Computed values

compound; theory; remark; thermochemical threshold energy at 0 K [eV]
gas-phase dissociative electron attachment e⁻ + GeH3(iBu) → GeH3⁻ + iBu; CCSD(T)//ωB97X-D3(BJ); not checked against measurements; 1.63
gas-phase dissociative electron attachment e⁻ + Rh(MeCp)(CO)2 → Rh(MeCp)(CO)⁻ + CO; PBE0-D3(BJ)//ωB97X-D3(BJ); not checked against measurements; 0.98
the gas-phase dissociative ionization e⁻ + SO2 → SO + O⁺ + 2 e⁻; CCSD(T)//ωB97X-D3(BJ); not checked against measurements; 19.02
gas-phase dissociative electron attachment e⁻ + B(CH2Ph)Cl2 → BCl2 + CH2Ph⁻; r2SCAN-D4//ωB97X-D3(BJ); not checked against measurements; 2.76